DFT results

- Sr2Sc2Ge2O in I4/mmm: DFT (r2SCAN) n(O 2p) per atom summed over filled states 5.0, band center ε_2p − EF of occupied O states -5.88 eV
- Li2Cr2Si4O11 in P-1: r²SCAN+U volume per atom 11 Å³ per atom
- C10H7Br5O in P-1: r²SCAN+rVV10 n(Br 4p) per atom summed over filled states 5.0, centroid of the occupied Br 4p PDOS (E_VBM = 0) -2.10 eV
- Ca2Pd4SnGe3 in P-4m2: DFT (r2SCAN) Bader partial charge averaged over Ca sites 1.45 e, Bader partial charge averaged over Pd sites -0.76 e, Bader partial charge averaged over Sn sites 0.32 e, Bader partial charge averaged over Ge sites -0.05 e
- CaMgNiGe2 in I-4m2: DFT (r2SCAN) n(Ni 3d) per atom summed over filled states 9.0, band center ε_3d − EF of occupied Ni states -1.44 eV, n(Ge 4s) per atom summed over filled states 1.6, band center ε_4s − EF of occupied Ge states -8.73 eV, n(Ge 4p) per atom summed over filled states 3.7, band center ε_4p − EF of occupied Ge states -2.63 eV
- MgPt3Zn2 in P4/mmm: DFT (r2SCAN) distance between the nearest platinum and zinc atoms 2.65 angstrom, distance between the nearest magnesium and platinum atoms 2.76 angstrom
- Nb2WTe4Se2 in R3m: r²SCAN+rVV10 density of states at the Fermi level with spin-orbit coupling 0.35 per eV per atom
- Nb4ZnInC2 in P-6m2: DFT (r2SCAN) (remark: metallic, and in good metals electrons carry most of the heat) electronic part of the thermal conductivity at 300 K derived from the electrical resistivity via the W–F law 18 W/(m·K), Pugh's ratio B/G 1.63, longitudinal acoustic velocity 6.25 km/s, speed of sound (transverse waves) 3.63 km/s, Debye velocity 4.02 km/s, Debye temperature θD 484 K, minimal lattice thermal conductivity (k_min) 1.2 W/(m·K)
- Ag8ZnGa2 in C2/m: DFT (r2SCAN) Ag 4d PDOS at EF (states/eV/Ag atom) 0.042, Zn 3d PDOS at EF (states/eV/Zn atom) 0.004, Ga 4s PDOS at EF (states/eV/Ga atom) 0.087, Ga 4p PDOS at EF (states/eV/Ga atom) 0.46
- Rb3Tl3CoBr8 in R-3m: r²SCAN+U+rVV10 ΔEf -1.3 eV atom⁻¹
- Ca6Ag5In in Cmmm: DFT (r2SCAN) 450 nm reflectance 42 %, 550 nm reflectance 60 %, 633 nm reflectance 66 %, 650 nm reflectance 68 %
- Ca3MnO4 in Cmmm: r²SCAN+U b-axis electron effective mass 0.63 mₑ, a-axis electron effective mass 0.98 mₑ, electron effective mass me* along the c direction 1.0 mₑ
- C16H20Cu2MgN2O22 in P-1: r²SCAN+rVV10 energy offset ΔE to the next same-spin valence band 0.04 eV
- Ag2CoF4 in Pbca: r²SCAN+U shifted to the HSE06 gap n(0) 1.73, ε_inf 2.99, refractive index at 589 nm 1.77, birefringence Δn at long wavelengths 0.002, Δn(589 nm) 0.002, photon energy hν at the 1 per micron onset of direct absorption 3.18 eV
- W3MoS8 in P-6m2: r²SCAN+rVV10 G 42.2 GPa, E 103 GPa, Poisson ratio 0.21, ρ_calc 6.91 g/cm^3, inverse volume compressibility 40.8 GPa, universal anisotropy index (5G_V/GR + KV/KR − 6) 6.1
- Ca2RhZn3Ge4 in P-4m2: DFT (r2SCAN) ΔEf -0.4 eV atom⁻¹
- La4BiSe3 in Pmmm: r²SCAN+rVV10 resistivity–mean free path product along the worst axis 29.3 ×10⁻¹⁶ Ω m²
- CeCm3(PO4)4 in Cm: r²SCAN+U absolute difference between majority- and minority-spin VBM energies 2.32 eV, conduction band edge splitting ΔEc between spin channels 0.51 eV
- La5IrS4 in I4/mmm: r²SCAN+rVV10 ε2 at 0.5 eV excluding the intraband (Drude) term 59, ε2 at 0.75 eV excluding the intraband (Drude) term 26, ε2 at 1 eV excluding the intraband (Drude) term 14, ε2 at 1.25 eV excluding the intraband (Drude) term 7.2, ε2 at 1.5 eV excluding the intraband (Drude) term 7.0, ε2 at 2 eV excluding the intraband (Drude) term 4.6
- NaYP4O12 in P2_1/c: DFT (r2SCAN) distance between the nearest phosphorus and oxygen atoms 1.48 angstrom, distance between the nearest yttrium and oxygen atoms 2.30 angstrom, distance between the nearest sodium and oxygen atoms 2.35 angstrom
- KNa2At3 in I4/mmm: r²SCAN+rVV10 DOS effective mass md* of the conduction band 0.23 mₑ, Nc at 300 K 2.8e+18 per cm³, energy difference between the first and second conduction bands 1.72 eV, hole effective mass mh* 1.9 mₑ, hole DOS mass mdh 3.2 mₑ, valence band effective density of states Nv at 300 K 1.5e+20 per cm³
- C12H10CdCl2N6S2 in P2/c: r²SCAN+rVV10 n(H 1s) per atom summed over filled states 0.6, centroid of the occupied H 1s PDOS (E_VBM = 0) -7.09 eV, n(S 3p) per atom summed over filled states 4.3, centroid of the occupied S 3p PDOS (E_VBM = 0) -1.71 eV, n(Cl 3p) per atom summed over filled states 5.7, centroid of the occupied Cl 3p PDOS (E_VBM = 0) -2.24 eV
- Hf2RhGa3 in Cm: DFT (r2SCAN) ΔEf -0.6 eV atom⁻¹
- ScGa3N4 in Cm: DFT (r2SCAN) ⟨V_Bader⟩(Sc) 9.5 Å³, ⟨V_Bader⟩(Ga) 9.7 Å³, ⟨V_Bader⟩(N) 14.6 Å³